DFT results

Q: What does GGA-PBEsol give for PbCr2O5 in P21/m (remark: not the ground state; without LO-TO splitting)?
A: The highest phonon wavenumber at q = 0 (without LO–TO splitting) is 829 1/cm.

Task: estimate the r2SCAN+D3(BJ) result for monoclinic C$_{2}$As$_{2}$F$_{12}$N$_{2}$Te$_{4}$ in No. 14 (under 8 GPa pressure) (remark: without LO-TO splitting).
Answer: highest phonon wavenumber at q = 0 (without LO–TO splitting) 2378 1/cm

Task: estimate the PET-MAD-S 1.6+D3(BJ) (machine-learned potential) result for monoclinic C$_{2}$H$_{6}$Cl$_{2}$SO in No. 4 (under 6 GPa pressure) (remark: without LO-TO splitting).
Answer: highest phonon wavenumber at q = 0 (without LO–TO splitting) 3263 1/cm

Task: estimate the GGA-PBEsol result for V2PtNi3 in P4/mmm (remark: without LO-TO splitting).
Answer: highest phonon wavenumber at q = 0 (without LO–TO splitting) 288 1/cm

Task: estimate the PET-MAD-S 1.6 (machine-learned potential) result for tetragonal Y$_{2}$NBi in No. 129 (remark: without LO-TO splitting).
Answer: highest phonon wavenumber at q = 0 (without LO–TO splitting) 502 1/cm

Q: What does MACE-MPA-0 (machine-learned potential) give for tetragonal CaAgZnSi$_{2}$ in No. 119 (remark: without LO-TO splitting)?
A: The highest phonon wavenumber at q = 0 (without LO–TO splitting) is 430 1/cm.

Q: What does GGA-PBEsol give for BaInAlO4 in I4mm (remark: without LO-TO splitting)?
A: The highest phonon wavenumber at q = 0 (without LO–TO splitting) is 760 1/cm.

Q: What does r2SCAN meta-GGA give for tetragonal ThFe$_{2}$Si$_{2}$ in No. 139 (-3.6% [100] uniaxial strain) (remark: without LO-TO splitting)?
A: The highest phonon wavenumber at q = 0 (without LO–TO splitting) is 442 1/cm.

Q: What does GGA-PBEsol give for tetragonal Ga$_{2}$AlAs$_{3}$ in No. 119 ((001) in-plane biaxial strain of -1.2%) (remark: without LO-TO splitting)?
A: The highest phonon wavenumber at q = 0 (without LO–TO splitting) is 381 1/cm.

Task: estimate the SevenNet-0 (machine-learned potential) result for Mo2ZnC in R-3m (remark: without LO-TO splitting).
Answer: highest phonon wavenumber at q = 0 (without LO–TO splitting) 609 1/cm

Q: What does GGA-PBEsol give for Cs2InCl5 in P4/mmm (remark: without LO-TO splitting)?
A: The highest phonon wavenumber at q = 0 (without LO–TO splitting) is 271 1/cm.

Q: What does r2SCAN meta-GGA give for Mg2CdZnO4 in P3m1 (+1.2% biaxial strain in the (0001) plane) (remark: without LO-TO splitting)?
A: The highest phonon wavenumber at q = 0 (without LO–TO splitting) is 616 1/cm.

Q: What does rVV10 give for K2Sc2Bi2S in I4/mmm (remark: without LO-TO splitting)?
A: The highest phonon wavenumber at q = 0 (without LO–TO splitting) is 389 1/cm.

Q: What does SevenNet-0 (machine-learned potential) give for triclinic BaAg$_{2}$SnSe$_{3}$Te in No. 1 (remark: without LO-TO splitting)?
A: The highest phonon wavenumber at q = 0 (without LO–TO splitting) is 191 1/cm.

Q: What does HSE03 give for Ti3Ga2 in P4/mbm (remark: without LO-TO splitting)?
A: The highest phonon wavenumber at q = 0 (without LO–TO splitting) is 345 1/cm.

Task: estimate the EAM (force field) result for orthorhombic Ti$_{5}$Mg$_{3}$ in No. 65 (remark: without LO-TO splitting).
Answer: highest phonon wavenumber at q = 0 (without LO–TO splitting) 364 1/cm

Q: What does MACE-MPA-0 (machine-learned potential) give for monoclinic Ag$_{2}$CdSiSe$_{3}$Te in No. 8 (remark: without LO-TO splitting)?
A: The highest phonon wavenumber at q = 0 (without LO–TO splitting) is 350 1/cm.

Task: estimate the HSE06 hybrid DFT result for hexagonal CaCdSn in No. 194 (remark: without LO-TO splitting).
Answer: highest phonon wavenumber at q = 0 (without LO–TO splitting) 198 1/cm

Q: What does PET-OMat-S (machine-learned potential) give for monoclinic TiPtNi$_{2}$Si$_{4}$ in No. 6 (remark: without LO-TO splitting)?
A: The highest phonon wavenumber at q = 0 (without LO–TO splitting) is 396 1/cm.

Q: What does GGA-PBEsol give for trigonal CaSiSeO$_{6}$ in No. 149 (remark: without LO-TO splitting)?
A: The highest phonon wavenumber at q = 0 (without LO–TO splitting) is 762 1/cm.

Task: estimate the PET-OMAD-S (machine-learned potential) result for orthorhombic Mg$_{3}$In$_{2}$Si$_{3}$ in No. 71 (remark: without LO-TO splitting).
Answer: highest phonon wavenumber at q = 0 (without LO–TO splitting) 298 1/cm

Q: What does GGA-PBEsol give for tetragonal LaCoSb in No. 109 (remark: without LO-TO splitting)?
A: The highest phonon wavenumber at q = 0 (without LO–TO splitting) is 254 1/cm.

Q: What does MACE-MPA-0 (machine-learned potential) give for trigonal InGa$_{5}$P$_{2}$Bi$_{4}$ in No. 156 (remark: without LO-TO splitting)?
A: The highest phonon wavenumber at q = 0 (without LO–TO splitting) is 343 1/cm.

Task: estimate the GGA-PBEsol result for AgCu2VSe4 in P-42m (remark: without LO-TO splitting).
Answer: highest phonon wavenumber at q = 0 (without LO–TO splitting) 338 1/cm

Task: estimate the r2SCAN meta-GGA result for cubic UV$_{2}$ in No. 227 (+1.5% [001] uniaxial strain) (remark: without LO-TO splitting).
Answer: highest phonon wavenumber at q = 0 (without LO–TO splitting) 327 1/cm

Task: estimate the SevenNet-0 (machine-learned potential) result for rhombohedral Ca$_{2}$In$_{3}$GaB$_{4}$O$_{14}$ in No. 146 (remark: without LO-TO splitting).
Answer: highest phonon wavenumber at q = 0 (without LO–TO splitting) 1212 1/cm

Q: What does GGA-PBEsol give for monoclinic MoIr$_{3}$Pt$_{2}$ in No. 12 (remark: without LO-TO splitting)?
A: The highest phonon wavenumber at q = 0 (without LO–TO splitting) is 216 1/cm.

Task: estimate the GGA-PBEsol result for tetragonal Li$_{2}$CuCl$_{3}$ in No. 139 (remark: without LO-TO splitting).
Answer: highest phonon wavenumber at q = 0 (without LO–TO splitting) 270 1/cm

Q: What does GGA-PBEsol give for hexagonal TiV$_{2}$AlC$_{2}$ in No. 194 (remark: without LO-TO splitting)?
A: The highest phonon wavenumber at q = 0 (without LO–TO splitting) is 695 1/cm.

Task: estimate the PET-MAD-S 1.6 (machine-learned potential) result for rhombohedral BaRa$_{2}$In$_{3}$Si$_{3}$H$_{3}$ in No. 146 (remark: without LO-TO splitting).
Answer: highest phonon wavenumber at q = 0 (without LO–TO splitting) 980 1/cm

Task: estimate the r2SCAN meta-GGA result for BiCuO2 in R-3m (remark: without LO-TO splitting).
Answer: highest phonon wavenumber at q = 0 (without LO–TO splitting) 628 1/cm

Q: What does PET-OMat-S (machine-learned potential) give for Ni2Ag2Cu3Al3 in Cm (remark: without LO-TO splitting)?
A: The highest phonon wavenumber at q = 0 (without LO–TO splitting) is 324 1/cm.